DFT results

Formula, Space group, Case, Theory, Remark, Result
Y3Ru2Pt, P4/mmm, -, HSE06, -, DOS near EF (about ±0.2 eV) 0.296 states/eV per atom
MgZr₄Zn, "P4/mmm, #123", -, BEEF-vdW, -, DOS near EF (about ±0.2 eV) 1.062 states/eV per atom
K₂TiRuC₆, "Fm3̄m, #225", -, r²SCAN, -, mean atomic volume 14 Å3/atom
YNiB₂, "Amm2, #38", +2.25% [100] uniaxial strain, GGA-PBEsol, -, mean atomic volume 13 Å3/atom
Lu₃ScTi₂Co₆, "Cm, #8", -, PBEsol+DMFT, -, largest persistent d-electron local moment in the paramagnet 0.334 μB; max. instantaneous d moment 1.604 μB; mass enhancement factor 1.545
InGa₅Bi₆, "P3m1, #156", at a pressure of 2 GPa, r²SCAN, -, lowest q = 0 optical phonon frequency ν_opt (minus sign if imaginary) 19.22 cm-1
Rb₂PdH₆, "Fm3̄m, #225", +0.8% [110] uniaxial strain, PET-OMat-S+D3(BJ) (machine-learned potential), -, elastic strain energy 0.063 meV per atom; uniaxial stress σ (positive in tension) 0.155 GPa
Al₄Sb₃P, "P4̄3m, #215", -, rev-vdW-DF2, -, mean atomic volume 27 Å3/atom
Nb2AuC, P63/mmc, -, PET-OMat-S (machine-learned potential), without LO-TO splitting, highest phonon wavenumber at q = 0 (without LO–TO splitting) 640 cm-1
SrCaSe₄, "P2/c, #13", -, r2SCAN+D4, -, hole effective mass (harmonic mean over directions) 0.529 mₑ
InAl₃N₂As₂, "Cm, #8", -, GGA-PBEsol, -, DOS near EF (about ±0.2 eV) 0.138 states/eV per atom; modulus of rigidity (Hill average) 29.08 GPa; polycrystalline Young's modulus (Hill) 79.05 GPa; polycrystalline Poisson's ratio ν (Hill average) 0.359; empirical Vickers hardness estimate 4.390 GPa; polycrystalline longitudinal elastic wave velocity vl 5.329 km s⁻¹
Na₂Be₂AsP, "C2/m, #12", -, PET-MAD-S 1.6+D3(BJ) (machine-learned potential), -, mean atomic volume 17 Å3/atom
ScHfRuCu, "F4̄3m, #216", -, LDA, -, mean atomic volume 16 Å3/atom
Ag₃PS₄ (silver thiophosphate), "Pmn2₁, #31", "(100) biaxial strain, ε∥ = +1%, ε⊥ = 0", r²SCAN, -, elastic strain energy 1.511 meV per atom; direction-averaged in-plane stress σip (positive for tension) 1.124 GPa
Pb₅SSe₄, "I4/mmm, #139", -, BEEF-vdW, -, hole effective mass (harmonic mean over directions) 0.163 mₑ
Hf4AlC2As, P-6m2, on the lattice of Hf4SnC2As, r2SCAN-L, -, calculated VBM–CBM gap 0.0 eV
Mg₂H₂O₃, "P3̄m1, #164", -1% [112̄0] uniaxial strain, HSE06+D3, -, mean atomic volume 8 Å3/atom
orthorhombic tridymite (silica), "C222₁, #20", under biaxial strain of +0.5% in the (001) plane, PET-OMat-S (machine-learned potential), -, elastic strain energy 0.179 meV per atom; direction-averaged in-plane stress σip (positive for tension) 0.380 GPa
Sc₄SiGeS₂, "I4̄m2, #119", lattice fixed to that of Y₄SiGeS₂, LDA, -, DOS near EF (about ±0.2 eV) 0.223 states/eV per atom
BaAsF, "Cmcm, #63", -, GGA-PBEsol, without LO-TO splitting, highest phonon wavenumber at q = 0 (without LO–TO splitting) 245 cm-1
BaSrCa₂O₄, "P4/mmm, #123", -, GGA-PBEsol, -, "modulus of rigidity (Hill average) 56.18 GPa; polycrystalline Young's modulus (Hill) 140.8 GPa; largest normal-mode wavenumber at the simulation cell's Brillouin-zone center 374.6 cm-1; polycrystalline Poisson's ratio ν (Hill average) 0.253; polycrystalline longitudinal elastic wave velocity vl 6.053 km s⁻¹; speed of sound (shear waves, polycrystal) 3.479 km s⁻¹"
Sc6CuAuIn4, I4/mmm, -, r²SCAN, -, mean atomic volume 21 Å3/atom
Fr₂AgAuS₂, "C2/m, #12", -, r2SCAN+D3(BJ), -, largest normal-mode wavenumber at the simulation cell's Brillouin-zone center 327.2 cm-1; FrAgS–FrAuS mixing energy (Cmcm endmembers as reference) -1.771 meV per atom
Cs₂SiAs₂, "Ibam, #72", -, HSE06, -, calculated VBM–CBM gap 1.8 eV
Mg2PtO4, Cmmm, -, MACE-MPA-0 (machine-learned potential), -, heat of formation -2.0 eV per atom
Ti2VSi3, Amm2, at 4 GPa, r²SCAN, -, mean atomic volume 14 Å3/atom
RuCoNiAl₃, "P4mm, #99", under biaxial strain of +2% in the (110) plane, r²SCAN, -, lowest q = 0 optical phonon frequency ν_opt (minus sign if imaginary) 129.2 cm-1
Mg₂Zn₂SeTe₃, "Cm, #8", -, GGA-PBEsol, doubtful, "mean high-frequency relative permittivity 6.949; n_avg (long-wavelength limit, mean over directions) 2.636"
NaScRuH6, F-43m, -, r²SCAN, -, theoretical density 3.812 g/cm^3; mean nearest-neighbour distance 1.841 Å; a 6.731 Å; average distance from the Sc site to its 12 nearest neighbors 2.380 Å
ZrTi2O, Cmmm, -, LDA, -, mean atomic volume 14 Å3/atom
WPd2Ag, P4/mmm, +1.5% biaxial strain in the (001) plane, MACE-MPA-0 (machine-learned potential), -, lowest q = 0 optical phonon frequency ν_opt (minus sign if imaginary) 80.07 cm-1
HfAu₄Zn, "P1̄, #2", -, LDA, -, DOS near EF (about ±0.4 eV) 0.319 states/eV per atom